In the lab, unstrained YH3 (hexagonal, P-3c1) shows an optical gap of 2.63 eV. At the PBE level, fcc yttrium(III) hydride (+2.4% biaxial strain in the (001) plane) shows a calculated bandgap of 0.00 eV.
At the WC level, cadmium diphosphide (space group I4122, tetragonal) (+3% shear strain between [110] and [001]) shows a conduction-band effective mass of 0.33 mₑ.
At the PBEsol level, an ultrathin sheet of BiInSe2Te (remark: doubtful) shows an ionisation energy of 5.72 eV.
According to vdW-DF-cx, BaSrRu2O6 (space group Fm-3m, cubic) (remark: doubtful: it includes the strain energy of another functional's geometry) has a heat of formation of -1.97 eV/atom.
According to PBE, YAlN2 (space group I41/amd) has a density of 4.954 g/cc, a mean nearest-neighbour (NN) spacing of 2.048 Å, an a-axis lattice constant of 4.740 Å, a c of 8.586 Å and an average Al-site bond length (6 nearest neighbors) of 2.235 Å.
According to revTPSS, Nb6WC2O5 (space group P3m1, trigonal) (on the lattice of Nb6WC2N5) has an electronic DOS in a window of about ±0.4 eV centered on the Fermi energy of 0.397 states/eV per atom.
According to PET-MAD-S 1.6 (machine-learned potential), Sr3Mo2O9 (space group R-3c) (remark: without LO-TO splitting) has a highest optical phonon frequency at Γ of 856 1/cm.
According to PBEsol, H2CdGeO4 (space group Pm, monoclinic) has a heat of formation of -1.34 eV/atom.
At the rev-vdW-DF2 level, HfReS2Se2 (space group P-6m2, hexagonal) (+2.4% biaxial strain in the (0001) plane) shows an electronic DOS in a window of about ±0.2 eV centered on the Fermi energy of 0.396 states/eV per atom, a strain energy of 15.78 meV atom⁻¹ and a mean in-plane stress (negative in compression) of 4.924 GPa.
According to PET-MAD-S 1.6+D3(BJ) (machine-learned potential), cinnabar (HgS) (space group P3221) (-2.25% biaxial strain in the (10-10) plane) has a strain energy of 3.792 meV atom⁻¹ and a mean in-plane stress (negative in compression) of -1.249 GPa.
According to MACE-MPA-0 (machine-learned potential), CoPtAl2 (space group P4/mmm, tetragonal) has a single-crystal elastic constant C44 of 95.93 GPa, a ν (Hill average) of 0.342, a speed of sound (longitudinal, polycrystalline) of 5.453 km s⁻¹, an isotropic aggregate VS of 2.670 km s⁻¹ and a Debye temperature derived from elastic moduli of 377.4 K.
According to PET-OMat-S (machine-learned potential), PdRu (space group P4/mmm, tetragonal) (on the lattice of NiRu) has a single-crystal elastic constant C44 of 302.0 GPa, a ν (Hill average) of 0.311, a speed of sound (longitudinal, polycrystalline) of 7.374 km s⁻¹, an isotropic aggregate VS of 3.862 km s⁻¹ and a Debye temperature derived from elastic moduli of 556.6 K.
According to PBE, Nb4NiSi3 (space group I4/mcm) has a magnetic moment of 0.00 Bohr magnetons per atom.
At the PBEsol level, MnCoB4 (space group Pmm2, orthorhombic) shows a calculated bandgap of 0.00 eV.
According to PBEsol, Ge3Sn (space group P63mc, hexagonal) has a V/N of 25.7 Å³ per atom.
At the PBEsol level, CdSn2Se2Te (space group C2, monoclinic) shows a calculated bandgap of 0.00 eV.